Calculations on InP(110) slab, initially bare, with Cl surface coverage of 2.7 atoms per square nanometre (1.47 nm² cell) with RPBE//r2SCAN+rVV10 (remark: a rebuilt layer, which a real surface needn't reach; r2SCAN+rVV10 missed its lab check on level shifts) yield a vacuum level shift relative to the unmodified surface, referenced to the electrostatic potential deep in the slab of 1.00 eV.
Calculations on initially unpassivated, dimerized germanium (100) in the buckled p(2×2) structure, after adsorbing 1.6 sulfur atoms per nm² (1.28 nm² cell) with rev-vdW-DF2//r2SCAN+rVV10 (remark: a rebuilt layer, which a real surface needn't reach; r2SCAN+rVV10 missed its lab check on level shifts) yield a vacuum level shift relative to the unmodified surface, referenced to the electrostatic potential deep in the slab of 0.09 eV.
Calculations on GaAs(110) slab, initially bare, with F surface coverage of 3.0 atoms per square nanometre (1.35 nm² cell) with HSE06//r2SCAN+rVV10 (remark: a rebuilt layer, which a real surface needn't reach; r2SCAN+rVV10 missed its lab check on level shifts) yield a vacuum level shift relative to the unmodified surface, referenced to the electrostatic potential deep in the slab of 0.96 eV.
With r2SCAN+rVV10, we obtain for initially pristine α-MoO3(010) with HCl adsorbed at 5.4 nm⁻² (1.29 nm² cell) (remark: a rebuilt layer, which a real surface needn't reach; the slab may be too thin) a vacuum level shift relative to the unmodified surface, referenced to the electrostatic potential deep in the slab of -0.43 eV.
With r2SCAN+rVV10, we obtain for initially clean Si(111)-(2×2) adatom–rest-atom surface after adsorption of 3.9 I atoms per nm² (1.53 nm² cell) (remark: a rebuilt layer, which a real surface needn't reach; this method missed its lab check on level shifts) a vacuum level shift relative to the unmodified surface, referenced to the electrostatic potential deep in the slab of 0.24 eV.
With RPBE//r2SCAN+rVV10, we obtain for initially bare bixbyite-type Y2O3(111) after O → 2 Br exchange at 6.2 O sites per nm² (1.94 nm² cell) (remark: a rebuilt layer, which a real surface needn't reach) a vacuum level shift relative to the unmodified surface, referenced to the electrostatic potential deep in the slab of 2.36 eV.
Calculations on initially bare rutile GeO2(110), after adsorbing 0.9 HBr per nm² (1.07 nm² cell) with r2SCAN+rVV10 (remark: sensitive to the slab's thickness) yield a vacuum level shift relative to the unmodified surface, referenced to the electrostatic potential deep in the slab of -0.13 eV.
With r2SCAN+rVV10, we obtain for a rearranged form of fluorinated monoclinic ZrO2(-111), with F, after replacing 3.0 O per nm² by 2 F each (1.33 nm² cell) (remark: a rebuilt layer, which a real surface needn't reach) a vacuum level shift relative to the unmodified surface, referenced to the electrostatic potential deep in the slab of -0.16 eV.
With RPBE//r2SCAN+rVV10, we obtain for a rearranged form of fluorinated α-Al2O3(1-102), with terminal F and bridging F, after adsorbing 1.6 HF per nm² (1.22 nm² cell) (remark: a rebuilt layer, which a real surface needn't reach) a vacuum level shift relative to the unmodified surface, referenced to the electrostatic potential deep in the slab of 0.67 eV.
With HSE06//r2SCAN+rVV10, we obtain for SiO2(0001) (α-quartz, 9.7 F per nm²) after adsorbing 5.6 HF per nm² (1.44 nm² cell) (remark: a rebuilt layer, which a real surface needn't reach) a vacuum level shift relative to the unmodified surface, referenced to the electrostatic potential deep in the slab of 0.29 eV.
Calculations on HCl-adsorbed a-InGaZnO4 (3.4 HCl/nm², initially bare surface) (1.16 nm² cell) with HSE06//r2SCAN+rVV10 (remark: a rebuilt layer, which a real surface needn't reach; one patch of a glass that a learned potential made) yield a vacuum level shift relative to the unmodified surface, referenced to the electrostatic potential deep in the slab of -0.33 eV.